Calculated properties

Q: What does DFT (LDA) give for Ti3InB (Pm-3m, no. 221)?
A: The DOS within ~0.2 eV of EF is 0.740 states/eV per atom.

Task: estimate the HISS result for TaNb2 (Cmcm, no. 63).
Answer: volume 18.0 A^3/atom

Q: What does hybrid DFT (HSE06) give for LaScInN3 (Imm2, no. 44) (on the lattice of YScInN3)?
A: The theoretical band gap is 1.68 eV.

Task: estimate the DFT (LDA) result for Ti4Ni4In2SbP (I-4).
Answer: theoretical band gap 0.45 eV